Computed values

compound & symmetry & case & method & remark & result \\
\hline
hexagonal Ti$_2$GaN & P6$_3$/mmc & Sb$_{\mathrm{Ga}}$, on 1 of 8 sublattice sites & MS1 & - & density of states within about 0.4 eV of the Fermi level 0.429 states/eV per atom \\
tetragonal Mg$_2$Y$_4$MnCrB$_2$ & I4/mmm & - & LDA & - & density of states within about 0.4 eV of the Fermi level 0.871 states/eV per atom; spin polarisation near the Fermi level -28.27 %; largest spin moment on one atom 2.575 μB \\
triclinic GeSi$_{12}$C$_3$ & P1 & neutral Va$_{\mathrm{Si}}$ (site 9 of 12), 32-atom simulation cell & PBEsol & doubtful: it relaxed to a cell whose proportions differ from the given one's by over 8% & density of states within about 0.4 eV of the Fermi level 0.206 states/eV per atom \\
rhombohedral Al$_4$Ti$_2$C$_5$ & R$\bar{3}$m & neutral Va$_{\mathrm{Ti}}$, 33-atom simulation cell & SCAN & - & density of states within about 0.4 eV of the Fermi level 0.315 states/eV per atom \\
orthorhombic Sr$_2$Pd$_4$Zn$_5$ & Fmmm & In$_{\mathrm{Zn}}$ (site 3 of 3), on 1 of 15 sublattice sites & r2SCAN+rVV10 & - & density of states within about 0.4 eV of the Fermi level 0.351 states/eV per atom \\
monoclinic La$_2$Pt$_8$Cu$_2$Al$_3$Ga & Pm & - & PBEsol & - & density of states within about 0.4 eV of the Fermi level 0.419 states/eV per atom; energy of mixing from LaPt4CuAl2 and LaPt4CuGa2 in the R-3m structure -0.644 meV/atom \\
orthorhombic Sr$_8$Cu$_7$Pd & Pmm2 & middle pair & HSE06 & - & density of states within about 0.4 eV of the Fermi level 0.491 states/eV per atom \\
orthorhombic Sr$_3$Pd$_4$Sb$_4$ & Pmmm & - & r2SCAN & - & density of states within about 0.4 eV of the Fermi level 0.304 states/eV per atom \\